compound, space group, functional, result
F4KLa, Pnma, r²SCAN, 3p-projected electron count per K site in the occupied bands 6.0; K 3p-band center vs. VBM (occupied states) -9.16 eV; 5d-projected electron count per La site in the occupied bands 0.9; La 5d-band center vs. VBM (occupied states) -1.88 eV; 4f-projected electron count per La site in the occupied bands 0.2; La 4f-band center vs. VBM (occupied states) -1.14 eV
Co3Ge4RuSr2, P-4m2, r²SCAN, 4p-projected electron count per Ge site in the occupied bands 3.2; mean energy of the filled germanium 4p states measured from the Fermi level -3.04 eV
C10H14N3NaO5S, P-1, r2SCAN+rVV10, 1s-projected electron count per H site in the occupied bands 0.6; H 1s-band center vs. VBM (occupied states) -6.85 eV; 3p-projected electron count per S site in the occupied bands 4.4; S 3p-band center vs. VBM (occupied states) -1.33 eV
YZnGe, P-6m2, r²SCAN, 4d-projected electron count per Y site in the occupied bands 2.3; mean energy of the filled yttrium 4d states measured from the Fermi level -2.23 eV; 3d-projected electron count per Zn site in the occupied bands 9.9; mean energy of the filled zinc 3d states measured from the Fermi level -7.79 eV; 4s-projected electron count per Ge site in the occupied bands 1.4; mean energy of the filled germanium 4s states measured from the Fermi level -9.21 eV
BiPtSb, P213, r²SCAN, 5s-projected electron count per Sb site in the occupied bands 1.7; mean energy of the filled antimony 5s states measured from the Fermi level -9.40 eV; 5p-projected electron count per Sb site in the occupied bands 3.3; mean energy of the filled antimony 5p states measured from the Fermi level -3.29 eV
MgO5Zr2, Cmcm, r²SCAN, 4d-projected electron count per Zr site in the occupied bands 1.8; Zr 4d-band center vs. VBM (occupied states) -2.73 eV; 2p-projected electron count per O site in the occupied bands 5.0; O 2p-band center vs. VBM (occupied states) -1.73 eV
NiSn(BO3)2, R-3, r2SCAN+U, 2p-projected electron count per B site in the occupied bands 1.0; B 2p-band center vs. VBM (occupied states) -4.94 eV; 2p-projected electron count per O site in the occupied bands 5.0; O 2p-band center vs. VBM (occupied states) -3.32 eV
AlCu4Ga3La2, P-4m2, r²SCAN, 5d-projected electron count per La site in the occupied bands 2.2; mean energy of the filled lanthanum 5d states measured from the Fermi level -2.26 eV; 4f-projected electron count per La site in the occupied bands 0.2; mean energy of the filled lanthanum 4f states measured from the Fermi level -1.70 eV; 3d-projected electron count per Cu site in the occupied bands 9.7; mean energy of the filled copper 3d states measured from the Fermi level -3.23 eV
AsCsO8V2, P-3, r²SCAN, 5p-projected electron count per Cs site in the occupied bands 6.0; Cs 5p-band center vs. VBM (occupied states) -5.29 eV; 3d-projected electron count per V site in the occupied bands 2.9; V 3d-band center vs. VBM (occupied states) -2.86 eV; 4s-projected electron count per As site in the occupied bands 0.6; As 4s-band center vs. VBM (occupied states) -9.20 eV
AlInPt4Y2, P-3m1, r²SCAN, 4d-projected electron count per Y site in the occupied bands 2.0; mean energy of the filled yttrium 4d states measured from the Fermi level -2.89 eV; 5d-projected electron count per Pt site in the occupied bands 9.0; mean energy of the filled platinum 5d states measured from the Fermi level -3.38 eV; 5s-projected electron count per In site in the occupied bands 1.2; mean energy of the filled indium 5s states measured from the Fermi level -6.39 eV
S4VY, P-1, r2SCAN+rVV10, 4d-projected electron count per Y site in the occupied bands 1.8; 3d-projected electron count per V site in the occupied bands 3.7; V 3d-band center vs. VBM (occupied states) -2.40 eV; 3p-projected electron count per S site in the occupied bands 4.5; S 3p-band center vs. VBM (occupied states) -2.00 eV
AuInLaMg, F-43m, r²SCAN, 5d-projected electron count per La site in the occupied bands 2.7; mean energy of the filled lanthanum 5d states measured from the Fermi level -2.50 eV; 4f-projected electron count per La site in the occupied bands 0.2; mean energy of the filled lanthanum 4f states measured from the Fermi level -1.90 eV; 5d-projected electron count per Au site in the occupied bands 9.6; mean energy of the filled gold 5d states measured from the Fermi level -4.59 eV
AgPd3Sr2, P63/mmc, r²SCAN, 4d-projected electron count per Pd site in the occupied bands 9.6; mean energy of the filled palladium 4d states measured from the Fermi level -2.58 eV; 4d-projected electron count per Ag site in the occupied bands 9.9; mean energy of the filled silver 4d states measured from the Fermi level -5.07 eV
AsBi2Y3, I4/mmm, r2SCAN+rVV10, 4d-projected electron count per Y site in the occupied bands 1.9; 6s-projected electron count per Bi site in the occupied bands 1.6; mean energy of the filled bismuth 6s states measured from the Fermi level -10.80 eV; 6p-projected electron count per Bi site in the occupied bands 3.8; mean energy of the filled bismuth 6p states measured from the Fermi level -2.24 eV; 4s-projected electron count per As site in the occupied bands 1.6
Mg6Pt5Au, Cmmm, r²SCAN, 5d-projected electron count per Pt site in the occupied bands 9.4; mean energy of the filled platinum 5d states measured from the Fermi level -3.39 eV; 5d-projected electron count per Au site in the occupied bands 9.8; mean energy of the filled gold 5d states measured from the Fermi level -5.42 eV
AcBiPa2O8, Pmmm, r²SCAN, 6s-projected electron count per Bi site in the occupied bands 1.9; Bi 6s-band center vs. VBM (occupied states) -8.10 eV; 6p-projected electron count per Bi site in the occupied bands 1.2; Bi 6p-band center vs. VBM (occupied states) -4.16 eV; 6d-projected electron count per Ac site in the occupied bands 1.1; Ac 6d-band center vs. VBM (occupied states) -3.20 eV
CaLaAu2, Fm-3m, r²SCAN, 5d-projected electron count per La site in the occupied bands 2.6; mean energy of the filled lanthanum 5d states measured from the Fermi level -2.37 eV; 4f-projected electron count per La site in the occupied bands 0.2; mean energy of the filled lanthanum 4f states measured from the Fermi level -2.52 eV; 5d-projected electron count per Au site in the occupied bands 9.7; mean energy of the filled gold 5d states measured from the Fermi level -4.80 eV
Ba2Np2O7, Imma, r2SCAN+U, 5p-projected electron count per Ba site in the occupied bands 5.9; Ba 5p-band center vs. VBM (occupied states) -12.03 eV; 6d-projected electron count per Np site in the occupied bands 1.6; Np 6d-band center vs. VBM (occupied states) -4.13 eV; 5f-projected electron count per Np site in the occupied bands 3.6; Np 5f-band center vs. VBM (occupied states) -1.90 eV
Ba4O12Ru3Sr, P63mc, r²SCAN, 5p-projected electron count per Ba site in the occupied bands 5.9; Ba 5p-band center vs. VBM (occupied states) -12.12 eV; 4d-projected electron count per Ru site in the occupied bands 5.7; Ru 4d-band center vs. VBM (occupied states) -4.51 eV; 2p-projected electron count per O site in the occupied bands 5.0; O 2p-band center vs. VBM (occupied states) -3.37 eV
Bi2Ni3Se2, C2/m, r²SCAN, 4p-projected electron count per Se site in the occupied bands 4.5; mean energy of the filled selenium 4p states measured from the Fermi level -4.15 eV
La3Ni2Ru, P4/mmm, r²SCAN, 4d-projected electron count per Ru site in the occupied bands 7.4; mean energy of the filled ruthenium 4d states measured from the Fermi level -1.74 eV
Cu5LaP3, Cmcm, r²SCAN, 5d-projected electron count per La site in the occupied bands 2.2; mean energy of the filled lanthanum 5d states measured from the Fermi level -3.52 eV; 4f-projected electron count per La site in the occupied bands 0.3; mean energy of the filled lanthanum 4f states measured from the Fermi level -1.77 eV; 3d-projected electron count per Cu site in the occupied bands 9.7; mean energy of the filled copper 3d states measured from the Fermi level -3.58 eV
Ni(H2PO4)2·2H2O, P21/c, r2SCAN+U+rVV10, 2p-projected electron count per O site in the occupied bands 5.0; O 2p-band center vs. VBM (occupied states) -3.50 eV
GeLa4Ru, C2/c, r²SCAN, 4s-projected electron count per Ge site in the occupied bands 1.4; mean energy of the filled germanium 4s states measured from the Fermi level -7.95 eV; 4p-projected electron count per Ge site in the occupied bands 2.9; mean energy of the filled germanium 4p states measured from the Fermi level -1.79 eV
Ge2MgSe3, Immm, r²SCAN, 4s-projected electron count per Ge site in the occupied bands 1.9; Ge 4s-band center vs. VBM (occupied states) -7.39 eV; 4p-projected electron count per Ge site in the occupied bands 1.9; 4p-projected electron count per Se site in the occupied bands 4.7; Se 4p-band center vs. VBM (occupied states) -3.48 eV
LaZnB5O10, P21/c, r²SCAN, 2p-projected electron count per B site in the occupied bands 1.1; B 2p-band center vs. VBM (occupied states) -5.18 eV; 2p-projected electron count per O site in the occupied bands 4.9; O 2p-band center vs. VBM (occupied states) -3.01 eV
BaFe3As3, P21/m, r²SCAN, 5p-projected electron count per Ba site in the occupied bands 6.0; mean energy of the filled barium 5p states measured from the Fermi level -13.88 eV; 3d-projected electron count per Fe site in the occupied bands 6.7; mean energy of the filled iron 3d states measured from the Fermi level -2.92 eV; 4s-projected electron count per As site in the occupied bands 1.8; mean energy of the filled arsenic 4s states measured from the Fermi level -11.19 eV
Bi2PdSc6, P-62m, r²SCAN, 3d-projected electron count per Sc site in the occupied bands 1.8; mean energy of the filled scandium 3d states measured from the Fermi level -1.61 eV; 4d-projected electron count per Pd site in the occupied bands 9.2; mean energy of the filled palladium 4d states measured from the Fermi level -3.81 eV; 6s-projected electron count per Bi site in the occupied bands 1.7; mean energy of the filled bismuth 6s states measured from the Fermi level -11.72 eV
SeTeTi, P2/m, r2SCAN+rVV10, 3d-projected electron count per Ti site in the occupied bands 2.7; mean energy of the filled titanium 3d states measured from the Fermi level -2.66 eV; 5s-projected electron count per Te site in the occupied bands 1.8; mean energy of the filled tellurium 5s states measured from the Fermi level -11.18 eV; 5p-projected electron count per Te site in the occupied bands 4.3; mean energy of the filled tellurium 5p states measured from the Fermi level -2.71 eV
La3Ni2O8Ra, Amm2, r2SCAN+U, 5d-projected electron count per La site in the occupied bands 1.2; La 5d-band center vs. VBM (occupied states) -2.81 eV; 4f-projected electron count per La site in the occupied bands 0.2; La 4f-band center vs. VBM (occupied states) -2.00 eV; 3d-projected electron count per Ni site in the occupied bands 8.1; Ni 3d-band center vs. VBM (occupied states) -3.48 eV
Au3BaSn, I4mm, r²SCAN, 5p-projected electron count per Ba site in the occupied bands 6.0; mean energy of the filled barium 5p states measured from the Fermi level -13.79 eV; 5d-projected electron count per Au site in the occupied bands 9.8; mean energy of the filled gold 5d states measured from the Fermi level -4.42 eV; 5s-projected electron count per Sn site in the occupied bands 1.6; mean energy of the filled tin 5s states measured from the Fermi level -7.56 eV
BaCa3N12O6Si10, P1, r²SCAN, 5p-projected electron count per Ba site in the occupied bands 6.0; Ba 5p-band center vs. VBM (occupied states) -11.61 eV; 3p-projected electron count per Si site in the occupied bands 1.1; Si 3p-band center vs. VBM (occupied states) -5.17 eV; 2p-projected electron count per O site in the occupied bands 5.3; O 2p-band center vs. VBM (occupied states) -3.59 eV